rev-vdW-DF2 predicts that CH3CH(CH3)NCCH2* → CH3C(CH3)NCCH2* + H* on Al/Cu-terminated η2-CuAl(001) (axes b < c < a) has a C–H distance in the transition state, breaking bond of 1.67 angstrom, a magnitude of the imaginary vibrational wavenumber at the saddle point, slab kept rigid of 443 1/cm, a transition-state net Bader charge of the adsorbate of -1.60 e and a zero-point energy correction to the forward activation energy of -0.17 eV.
rev-vdW-DF2 predicts that the elementary step CH3CH(CH3)OH* → CH3C(CH3)OH* + H* on C2H5-covered Ru(0001) with 4.9 preadsorbed C2H5 per nm² (A = 1.02 nm²) (remark: the layer has a lower arrangement that the search missed; the search may have missed a lower arrangement of the layer) has a C–H distance in the transition state, breaking bond of 1.59 angstrom, a magnitude of the imaginary vibrational wavenumber at the saddle point, slab kept rigid of 950 1/cm, a transition-state net Bader charge of the adsorbate of -0.17 e and a zero-point energy correction to the forward activation energy of -0.19 eV.
rev-vdW-DF2 predicts that the reaction (Cp)* → cyclo[CCHCHCHCH]* + H* on Mo/N-terminated β-Mo2N(001) has a C–H distance in the transition state, breaking bond of 1.72 angstrom, a magnitude of the imaginary vibrational wavenumber at the saddle point, slab kept rigid of 777 1/cm, a transition-state net Bader charge of the adsorbate of -1.04 e and a zero-point energy correction to the forward activation energy of -0.13 eV.
rev-vdW-DF2 predicts that the conversion of adsorbed 1,5-cyclooctadiene into cyclo[CH2CH2CHCHCH2CHCHCH]* and H* on Pt(111) (cod: 1,5-cyclooctadiene) has a C–H distance in the transition state, breaking bond of 1.53 angstrom, a magnitude of the imaginary vibrational wavenumber at the saddle point, slab kept rigid of 484 1/cm, a transition-state net Bader charge of the adsorbate of 0.28 e and a zero-point energy correction to the forward activation energy of -0.17 eV.